[DFT (r2SCAN)] Al15Ga4Zn (space group P4/mmm): reflectivity (450 nm) = 91 %, reflectivity (550 nm) = 90 %, reflectivity (633 nm) = 89 %, reflectivity (650 nm) = 89 %
[r²SCAN+rVV10] Sb8Se3 (space group R-3m): reflectivity (450 nm) = 65 %, reflectivity (550 nm) = 66 %, reflectivity (633 nm) = 62 %, reflectivity (650 nm) = 61 %
[DFT (r2SCAN)] AlCu2Y (space group P63/mmc): reflectivity (450 nm) = 39 %, reflectivity (550 nm) = 55 %, reflectivity (633 nm) = 55 %, reflectivity (650 nm) = 54 %
[DFT (r2SCAN)] Rh3Sc2Si5 (space group Ibam): reflectivity (450 nm) = 45 %, reflectivity (550 nm) = 43 %, reflectivity (633 nm) = 45 %, reflectivity (650 nm) = 46 %
[DFT (r2SCAN)] CaBe2Ge2 (space group P4/nmm): reflectivity (450 nm) = 42 %, reflectivity (550 nm) = 40 %, reflectivity (633 nm) = 39 %, reflectivity (650 nm) = 40 %
[DFT (r2SCAN)] CaNiCuP2 (space group I-4m2): reflectivity (450 nm) = 43 %, reflectivity (550 nm) = 38 %, reflectivity (633 nm) = 43 %, reflectivity (650 nm) = 44 %
[DFT (r2SCAN)] B2GdIr3 (space group P6/mmm): reflectivity (450 nm) = 45 %, reflectivity (550 nm) = 47 %, reflectivity (633 nm) = 50 %, reflectivity (650 nm) = 51 %
[DFT (r2SCAN)] Ca2Ge4Pt3Zr (space group P-4m2): reflectivity (450 nm) = 47 %, reflectivity (550 nm) = 54 %, reflectivity (633 nm) = 53 %, reflectivity (650 nm) = 52 %
[DFT (r2SCAN)] Mo4PdV5 (space group P4/mmm): reflectivity (450 nm) = 56 %, reflectivity (550 nm) = 60 %, reflectivity (633 nm) = 63 %, reflectivity (650 nm) = 64 %
[DFT (r2SCAN)] Ge3LaSr (space group Cmcm): reflectivity (450 nm) = 44 %, reflectivity (550 nm) = 39 %, reflectivity (633 nm) = 47 %, reflectivity (650 nm) = 50 %
[DFT (r2SCAN)] MgZr2 (space group I4/mmm): reflectivity (450 nm) = 57 %, reflectivity (550 nm) = 57 %, reflectivity (633 nm) = 58 %, reflectivity (650 nm) = 58 %
[DFT (r2SCAN)] ordered Co3Ge0.5Si0.5 (space group P4/mmm): reflectivity (450 nm) = 44 %, reflectivity (550 nm) = 64 %, reflectivity (633 nm) = 56 %, reflectivity (650 nm) = 55 %